First-principles data

bond-order (force field) gives Zn3CdTe4 (P-43m) a volume per atom of 29.0 Å³/atom. DFT (PBE) gives Fe2AlGaF10 (C2/m) a volume per atom of 12.7 Å³/atom. r2SCAN meta-GGA predicts that monoclinic CN$_{2}$Nb$_{5}$Ta (#8) has a volume per atom of 13.6 Å³/atom. DFT (PBEsol) predicts that a (001)-oriented monoclinic BiSb surface (#13) (12.8 Å slab) has a surface energy per unit area of 0.30 J/m^2. DFT (PBE) predicts that a lithium substitutional on palladium (Li$_\text{Pd}$) in tetragonal GdP$_{2}$Pd$_{2}$ (#139) (site fraction 1/10) has an a of 4.083 Å, a lattice parameter c of 10.06 Å, an average nearest-neighbor distance at the 4-coordinate dopant site of 2.463 Å and a ΔV$_{atom}$/V$_{atom}$ of -0.717 %. MACE-MPA-0 (machine-learned potential) gives a neutral N vacancy in Ge3N4 (I-43d) (28-atom cell, N-rich) an E$_{f}$ of 1.63 eV. PET-OMat-S (machine-learned potential) predicts that a neutral zinc monovacancy (V$_\text{Zn}$) (site 5 of 5) in monoclinic Mg$_{3}$S$_{8}$Zn$_{5}$ (#6) (32-atom cell, chemical potentials of the pure elements) has an E$_{f}$ of 4.03 eV. DFT (PBEsol) predicts that a (111)-oriented Ge surface (slab thickness 13.1 Å, H-passivated) has an electron affinity (EA) of 4.06 eV.